| Formula | Symmetry | Case | Method | Remark | Formation energy [eV] |
|---|---|---|---|---|---|
| Ti2CN | P4/mmm | neutral vacancy on the titanium sublattice (V_Ti) (next to 2 C and 4 N), 32-atom simulation cell, with respect to the elemental phases | PW91 | doubtful: it includes the strain energy of another functional's geometry | 5.2 |
| Lu2TaNbO8 | P2 | neutral Lu vacancy (site 2 of 2), 24-atom cell, from the pure elements | GGA-PBEsol | - | 14.6 |
| θ-Al2O3 | C2/m | neutral O vacancy (site 2 of 3), 30-atom cell, Al-rich | SevenNet-l3i5 (machine-learned potential) | - | 1.7 |
| ordered Ag2S0.5Se0.5 | Amm2 | neutral antisite silver on the selenium sublattice (Ag_Se), 24-atom simulation cell, with respect to the elemental phases | GGA-PBE | - | 2.0 |
| Cd2Zn2S3Se | Pmm2 | neutral Cd vacancy (next to 2 S and 2 Se), 32-atom cell, from the pure elements | PBE+D3(BJ) | doubtful: it includes the strain energy of another functional's geometry | 2.6 |
| CdHg2S3 | P3m1 | neutral sulfur self-interstitial (S_i), 24-atom simulation cell, with respect to the elemental phases | revPBE | doubtful: it includes the strain energy of another functional's geometry | 2.0 |
| Ti6GaPb | P-6m2 | neutral antisite lead on the titanium sublattice (Pb_Ti) (site 2 of 2), 24-atom simulation cell, with respect to the elemental phases | r²SCAN | doubtful: it includes the strain energy of another functional's geometry | 1.2 |
| PbRe2O6 | R-3m | neutral oxygen self-interstitial (O_i), 27-atom simulation cell, with respect to the elemental phases | GGA-PBE | - | -0.5 |